Computed values

formula, system, functional, remark, result
amorphous Si₃N₄ with NH₂ and NH surface densities of 4.3 and 4.3 nm⁻², "etch step (*N)2(*NH)Si(OH) + H2O(g) + H2O(g) → (*N)(*NH)Si(OH)2 + *NH + H2O(g) (H2O breaking the Si-N back bond (to *N), with a second H2O as the proton's relay), at the Si that starts bonded to O at 1.64, N at 1.71, N at 1.79 and N at 1.86 Å, whose 1.86 Å bond breaks, 1.16 nm² cell", rev-vdW-DF2//r²SCAN+rVV10, "not checked against measurements; its edge-sharing tetrahedra may be unusually reactive; one patch of a glass that a learned potential made; one site of one small amorphous model; the surface is metastable, as it has a lower form", ΔE_rxn with reactants and products at infinite separation -1.57 eV
adsorbed CCCC(CF)O → adsorbed CCCC(C)O + adsorbed F on θ-CuAl₂(101) with Al/Cu termination, -, rev-vdW-DF2, not checked against measurements; the surface itself rearranges, reaction energy with each species adsorbed separately -1.83 eV
Co(0001): Zn(C₂H₅)(acac)* -> Zn(C₂H₅)* + acac*, acac: acetylacetonate, optB88-vdW//rev-vdW-DF2, this method puts whole depositions too far uphill; a bond is so stretched that an adsorbate may be little more than its pieces, reaction energy with each species adsorbed separately -0.47 eV
W(110) + 3.5 Br nm⁻² (terrace), "etch step *WBr4 + *Br → WBr5(g) (the W is an adatom, and takes Br from the terrace), 1.13 nm² cell", r²SCAN+rVV10, not checked against measurements; other bonds change too; the open-shell product is less sure, ΔE_rxn (to separated products) 7.24 eV; desorption energy (E_des) of the gas-phase product 6.45 eV
reaction cyclo[CCCCHCH]* → CCHCHCC* on Al-terminated D023-ZrAl3(110), -, RPBE//rev-vdW-DF2, not checked against measurements, reaction energy with each species adsorbed separately 0.30 eV
elementary step *CH₃CHCHC → *CH₂CHCHC + *H on tetragonal-phase MoSi₂(110) with mixed Mo/Si termination, -, RPBE//rev-vdW-DF2, not checked against measurements, reaction energy with each species adsorbed separately 0.65 eV
clean α-Al₂O₃(0001) surface, "reaction SiCl3* → SiCl2* + Cl* (further dissociation; following Si2Cl6 → SiCl3* + SiCl3*; the grafted Si is bonded to one O of the surface; SiCl3 = trichlorosilyl), 1.37 nm² cell", ωB97M-V//r²SCAN+rVV10, not checked against measurements; the initial surface has a lower form, reaction energy (negative = exothermic) -1.94 eV
clean AlN (10-10) facet, "reaction Ga(CH3)3(g) → Ga(CH3)2* + CH3* (dissociative adsorption; Ga(CH3)2 goes to the N atom and CH3 to the Al atom) at two top atoms that face each other across a trough (bare Al and bare N), 1.23 nm² cell", rev-vdW-DF2//r²SCAN+rVV10, not checked against measurements, "reaction energy with the separated reactants as the zero of energy, to the product -2.22 eV"